With r2SCAN, we obtain for an ordered alloy with tin at a site fraction x = 1/8 on the germanium sublattice of Ge (Fd-3m) (P-43m Ge7Sn cell, zero net charge, (111)[11-2] shear deformation with all other strains free to relax) a minimum Ge–Ge distance at maximum stress among atoms that are neighbors in the unstrained crystal of 2.46 Å, a maximum Ge-Ge distance at maximum stress among pairs that are neighbors at zero strain of 2.55 Å, a min. Ge-Sn distance at max. stress (neighbors defined at zero strain) of 2.6 Å and a longest Ge-Sn distance at maximum stress among pairs that are neighbours in the undeformed lattice of 2.67 Å.